Calculated properties

| crystal | symmetry | case | functional | result |
|---|---|---|---|---|
| CuMoFe2Pt4 | P4/mmm | -0.75% biaxial strain parallel to (001) | DFT-PBEsol | calculated bandgap energy 0.00 eV |
| MgCu2SiSSe3 | Cm | ε_biax = +1.6% in the (001) plane, all other strains zero | DFT-PBEsol | CBM effective mass 0.13 mₑ |
| Ta7Ni | I4/mmm | lattice fixed to that of V7Ni | WC | reflectance (589 nm) 72.19 %; refractive index at a wavelength of 589 nm 3.880; Im(ñ) at 589 nm 5.657; refractive index at a wavelength of 193 nm 2.363; Im(ñ) at 193 nm 2.816 |
| Ni3P2 | P-4m2 | +1% uniaxial strain along [100] | DFT-r2SCAN | mean atomic volume 12.1 Å3/atom |